Calculated properties

Task: estimate the GGA-PBEsol result for Pt₂Te (P6₃/mmc) (+4.5% uniaxial strain along [1-100]).
Answer: V/N 19.3 Å³ per atom